formula & symmetry & system & functional & remark & result \\
\hline
rhombohedral Ru-Co-Ni-Al compound Ru2CoNi2Al3 & R3m & uniaxial strain ε = +3% along [1-100] & r2SCAN meta-GGA & - & density of states within about 0.2 eV of the Fermi level 0.550 states/eV per atom; spin polarisation near the Fermi level -51.53 %; largest spin moment on one atom 2.189 μB; energy relative to the unstrained cell 8.047 meV/atom; uniaxial stress, positive in tension 6.806 GPa \\
rhombohedral hafnium zirconium tantalum nitride HfZrTa2N4 & R3m & - & PET-OMat-S (machine-learned potential) & - & elastic constant C44 170.4 GPa; Poisson's ratio (Hill average) 0.330; longitudinal speed of sound in a polycrystal 5.722 km/s; transverse speed of sound in a polycrystal 2.885 km/s; elastic Debye temperature 429.0 K \\
rhombohedral CsBrI6 & R-3m & - & DFT-LDA & - & volume 42 Å³ per atom \\
rhombohedral strontium lanthanum ruthenium oxide SrLa2RuO6 & R-3 & - & r2SCAN meta-GGA & - & net magnetic moment 0.2 μB per atom \\
orthorhombic Li3TaO4 (lithium orthotantalate) & Pmn2_1 & external pressure of 5 GPa & r2SCAN meta-GGA & - & mean electron effective mass 1.04 electron masses \\
trigonal GeSi5 & P-3m1 & - & DFT-LDA & doubtful: the gap is so narrow that the bands may be inverted & hole mass (harmonic mean over directions) 0.181 m_e \\
tetragonal La-Ru-Ga compound La2RuGa10 & I4/mmm & - & MACE-MPA-0 (machine-learned potential) & - & elastic constant C44 13.80 GPa; Poisson's ratio (Hill average) 0.344; longitudinal speed of sound in a polycrystal 3.760 km/s; transverse speed of sound in a polycrystal 1.835 km/s; elastic Debye temperature 225.6 K \\
hexagonal Sr-Pd-Cu compound SrPdCu4 & P-6m2 & - & AM05 & doubtful: the k-mesh, or the interpolation on it, may be too coarse & density of states within about 0.2 eV of the Fermi level 0.296 states/eV per atom \\